Q: What does rev-vdW-DF2 give for L10 CoNi (space group No. 123) (at 15 GPa) (remark: without LO-TO splitting)?
A: The highest-frequency Γ mode without LO–TO splitting is 315 cm⁻¹.

Task: estimate the r²SCAN result for RbGe2AsBr2 (space group P-6m2) (remark: without LO-TO splitting).
Answer: highest-frequency Γ mode without LO–TO splitting 200 cm⁻¹

Task: estimate the RPBE result for half-Heusler HfNiSi (+0.75% uniaxial strain along [001]) (remark: without LO-TO splitting).
Answer: highest-frequency Γ mode without LO–TO splitting 299 cm⁻¹

Q: What does MACE-MPA-0+D3(BJ) (machine-learned potential) give for ordered Cd₀.₇₅Mg₀.₂₅S₀.₅Se₀.₅ (space group No. 35) (remark: without LO-TO splitting)?
A: The highest-frequency Γ mode without LO–TO splitting is 318 cm⁻¹.